compound  space group  case  functional  result
rock salt tantalum carbide  #225  -  GGA-PBE  average DOS within approximately ±0.2 eV of the Fermi level 0.321 states/eV per atom; Fermi velocity averaged over the Fermi surface 9.431 10⁵ m/s
tantalum disilicide (TaSi2)  -  (0001)-oriented slab, about 9 Å thick, with hafnium in place of the outermost tantalum  GGA-PBEsol  average DOS within approximately ±0.2 eV of the Fermi level 0.599 states/eV per atom
TaSnS2Se2  P2/m  sheet, 1 layer  PBE+D3(BJ)  average DOS within approximately ±0.2 eV of the Fermi level 0.384 states/eV per atom
LiAlSi  #129  (001)-oriented surface, 19.9 Å thick layer  rev-vdW-DF2  average DOS within approximately ±0.2 eV of the Fermi level 0.151 states/eV per atom